First-principles data

We ran r2SCAN+rVV10 on polar orthorhombic (Pca21) ZrO2 with Ti on 6.25% of the cation sites (in-plane lattice fixed to the polar phase's (111) plane at +2% biaxial strain, most stable orientation of this phase, one Zr30Ti2O64 special quasirandom structure) and found that its Ti effective coordination number is 5.4, its mean bond length at Ti sites is 1.978 angstrom, its Zr effective coordination number is 6.5, its mean bond length at Zr sites is 2.146 angstrom, its O effective coordination number is 3.2 and its mean bond length at O sites is 2.133 angstrom. We ran r2SCAN+rVV10 on a rutile TiO2 supercell (8 formula units) containing 1 oxygen vacancy and 2 Ga substituting for Ti (lowest-energy arrangement considered, (110) film with in-plane lattice parameters fixed to those of RuO2, SG P1) (remark: not checked against measurements; for one orientation of the dopants) and found that its effective coordination number (ECoN) of Ti is 5.5, its largest deviation of Ti from its ideal lattice site is 0.34 angstrom and its largest deviation of O from its ideal lattice site is 0.26 angstrom. When a rutile TiO2 supercell (8 formula units) containing 1 oxygen vacancy and 2 Ga substituting for Ti (most energetically favorable configuration examined, (001) film with 0% biaxial misfit strain, symmetry Cm) is calculated with r2SCAN+rVV10 (remark: not checked against measurements), the effective coordination number (ECoN) of Ti is 5.6, the largest deviation of Ti from its ideal lattice site is 0.31 angstrom and the largest deviation of O from its ideal lattice site is 0.24 angstrom. When polar orthorhombic (Pca21) Hf0.5Zr0.5O2 with Ti on 9.38% of the cation sites (stress-free, one quasi-random Zr15Hf14Ti3O64 cell) is calculated with r2SCAN+rVV10, the Ti effective coordination number is 5.6, the mean bond length at Ti sites is 1.990 angstrom, the Hf effective coordination number is 6.7, the mean bond length at Hf sites is 2.127 angstrom, the Zr effective coordination number is 6.7 and the mean bond length at Zr sites is 2.141 angstrom. When P21/c Hf0.5Zr0.5O2 with 6.25% of the cations replaced by Ti (in-plane lattice fixed to the polar phase's (001) plane at +2% biaxial strain, most stable orientation of this phase, one Hf15Zr15Ti2O64 special quasirandom structure) is calculated with r2SCAN+rVV10, the Ti effective coordination number is 5.5, the mean bond length at Ti sites is 1.995 angstrom, the Hf effective coordination number is 6.7, the mean bond length at Hf sites is 2.124 angstrom, the Zr effective coordination number is 6.7 and the mean bond length at Zr sites is 2.134 angstrom. We ran r2SCAN+rVV10 on Ruddlesden-Popper Sr2TiO4 ((001) film at 0% biaxial strain, space group I4/mmm) (remark: not checked against measurements) and found that its effective coordination number (ECoN) of Ti is 6, its largest deviation of Ti from its ideal lattice site is 0.00 angstrom and its largest deviation of O from its ideal lattice site is 0.04 angstrom. When a rutile TiO2 supercell (16 formula units) containing 1 oxygen vacancy and 2 Al substituting for Ti (most stable structure found, monoclinic Cm, (110) film epitaxially constrained to IrO2) is calculated with r2SCAN+rVV10 (remark: not checked against measurements; the rutile cell can't hold a distortion that may lower it; for one orientation of the dopants), the effective coordination number (ECoN) of Ti is 5, the largest deviation of Ti from its ideal lattice site is 0.48 angstrom and the largest deviation of O from its ideal lattice site is 0.21 angstrom. We ran r2SCAN+rVV10 on tetragonal (P42/nmc) HfO2 with Ti on 6.25% of the cation sites (clamped to the polar phase's (111) plane at +3% biaxial strain, in its own lowest orientation, one quasi-random Hf30Ti2O64 cell) (remark: the tetragonal cell is distorted, and is tetragonal only on average) and found that its Ti effective coordination number is 4.9, its mean bond length at Ti sites is 1.926 angstrom, its Hf effective coordination number is 6.4, its mean bond length at Hf sites is 2.125 angstrom, its O effective coordination number is 3.1 and its mean bond length at O sites is 2.110 angstrom.